Simulation summary

| Crystal | Space group | Case | Functional | Remark | Result | experiment |
|---|---|---|---|---|---|---|
| Cs2PbGe2Te4 | C2/m | - | HSE06 | - | theoretical VBM–CBM gap 1.00 eV | - |
| CsSe3 | P-1 | - | r2SCAN | - | effective mass of electrons 1.06 m_e | - |
| HfTaW2Ge2 | P4mm | - | r2SCAN | - | V/N 16.8 Å^3/atom | - |
| Kr (krypton) | Fm-3m | under 3 GPa | HSE06+D3 | - | unit-cell parameter a 5.211 Å; density 3.934 g/cm^3; mean distance to the closest neighbouring atom 3.684 Å; minimum first-shell coordination distance d_min of Kr 3.684 Å; first-shell Kr bond distance (max.) 3.684 Å; ΔV/V0 -35.18 % | Kr (fcc, Fm-3m) at ambient pressure: a = 5.72 Å; Kr (solid, Fm-3m) at ambient pressure: density = 3.09 g/cm³ (solid, cryogenic) |
| Sr3Cu2Zn2As4 | P-3m1 | - | MN12-SX | - | theoretical VBM–CBM gap 0.47 eV | - |
| Ga5AlN2As4 | Cm | [001] axis strained uniaxially by -3% | PET-OMAD-S (machine-learned potential) | - | V/N 18.0 Å^3/atom | - |
| V2Fe3Sn3 | Pmmm | - | PBEsol | - | formation energy 0.15 eV atom⁻¹ | - |
| V5W3Pd4 | I4mm | I4mm order with 67% unlike pairs | HSE06 | - | DOS within ~0.4 eV of EF 0.513 states/eV per atom | - |
| Au2CdGeTe4 | Fmm2 | - | r2SCAN | - | DOS within ~0.4 eV of EF 0.153 states/eV per atom | - |
| Cr3Mo3Ge2 | R32 | - | r2SCAN | - | V/N 13.5 Å^3/atom | - |
| CuGaSi2O6 | R3 | (0001) in-plane biaxial strain of -1% | rSCAN | doubtful | harmonic mean of the directional hole effective masses 5.050 m_e | - |
| Y2Pt5P2 | P4/mmm | - | PET-OMat-S (machine-learned potential) | - | B0 155 GPa | - |